BiNaSe2 in R-3m (with the lattice vectors of AgBiSe2) was studied in DFT-PBEsol, where its calculated min. direct gap equals 0.883 eV. Within MACE-MPA-0 (machine-learned potential), BaO6SnSrZr in F-43m ((001) biaxial strain, ε_∥ = +1.6%, ε_⊥ = 0) is found to have a strain energy per atom of 7.820 meV per atom and a mean in-plane normal stress in the tension-positive convention of 5.120 GPa.